{"formula": "180° ferroelectric domain wall parallel to (100) in the polar orthorhombic (Pca2_1) phase of ZrO₂", "case": "tetragonal pattern retained, polar layers in registry, εa = +3% and εb = 0% normal to the polar axis", "xc": "r2SCAN+rVV10", "mean bond length of Zr (inside a domain) [Å]": 2.177, "mean bond length of Zr (at the wall) [Å]": 2.176, "mean bond length of Zr (at the moving wall's transition state) [Å]": 2.191}